First-principles data

Be2CuAlTe4 (space group I-42m, #121) (at p = 1.5 GPa) was studied in PBEsol (remark: without LO-TO splitting), where its highest zone-center phonon frequency equals 486 cm-1.
Sn4PN7 (space group R3, #146) was studied in LDA (remark: doubtful: it includes the strain energy of another functional's geometry), where its energy of mixing from SnN2 and SnP2 in the Pa-3 structure equals 118.6 meV/atom.
Within PET-OMAD-S (machine-learned potential), CdInPSe (space group R3m, #160) is found to have a shear modulus (Hill average) of 23.08 GPa, a Young's modulus (Hill average) of 61.04 GPa, an elastic constant C11 of 93.57 GPa, an elastic constant C12 of 40.55 GPa, an elastic constant C13 of 36.18 GPa and an elastic constant C33 of 102.3 GPa.
Within HSE06, Sc2NiZn (space group Fm-3m, #225) is found to have a theoretical band gap of 0.00 eV.
Within HISS, CoGaGe (space group F-43m, #216) is found to have a density of states within about 0.2 eV of the Fermi level of 0.409 states/eV per atom, a mean Fermi velocity of 9.317 10⁵ m/s, a shear modulus (Hill average) of 43.84 GPa, a Young's modulus (Hill average) of 120.2 GPa, an elastic constant C11 of 207.6 GPa and an elastic constant C12 of 129.1 GPa.
TiZn2Si (space group P4/mmm, #123) was studied in r²SCAN, where its volume equals 14.0 Å³/atom.
LuGa4N5 (space group I4/m, #87) was studied in PET-OMAD-S+D3(BJ) (machine-learned potential), where its formation energy equals -0.56 eV/atom.
ScCuIn (space group F-43m, #216) was studied in r²SCAN, where its density of states within about 0.2 eV of the Fermi level equals 1.071 states/eV per atom, its mean Fermi velocity equals 2.907 10⁵ m/s, its Drude plasma energy (mean over directions) equals 3.889 eV and its resistivity times mean free path, ρλ (mean over directions) equals 12.89 10⁻¹⁶ Ω m².
Within r²SCAN, ZrTi3Au4 (space group P4mm) (remark: doubtful) is found to have an electron-phonon coupling constant λ of 0.279.
Within PBEsol, TaNiRhZn (space group I-4m2, #119) is found to have a bulk modulus of 226 GPa.
MoVTe4 (space group P-6m2) (-1.5% uniaxial strain along [1-100]) was studied in r²SCAN, where its largest spin moment on one atom equals 1.206 μB.
Within GFN1-xTB (tight binding), beta-tungsten (+2.4% (110) biaxial strain, out-of-plane dimension fixed) (remark: without LO-TO splitting) is found to have a highest zone-center phonon frequency of 332 cm-1.
Mg2NiPd (space group Fm-3m) was studied in r²SCAN, where its volume equals 14.8 Å³/atom.
Li2TlAsO4 (space group I-42m) was studied in r²SCAN (remark: without LO-TO splitting), where its highest zone-center phonon frequency equals 783 cm-1.
Within LDA, body-centered cubic vanadium (-1.5% strain applied along the [111] axis) is found to have a resistivity times mean free path, ρλ (along c) of 3.415 10⁻¹⁶ Ω m².
BaSrZnP2 (space group Cmc21) was studied in PBEsol (remark: doubtful), where its static dielectric constant equals 18.9.